Calculated properties

1. trigonal Bi4In3AlRb4H4 in P3m1: PBEsol0 (remark: doubtful: it includes the strain energy of another functional's geometry) ΔE_mix vs. P3m1 RbInBiH and P3m1 RbAlBiH 0.995 meV per atom
2. monoclinic Bi2InAlRb2H2 in Pm: LAK (remark: doubtful: it includes the strain energy of another functional's geometry) ΔE_mix vs. P3m1 RbInBiH and P3m1 RbAlBiH 2.484 meV per atom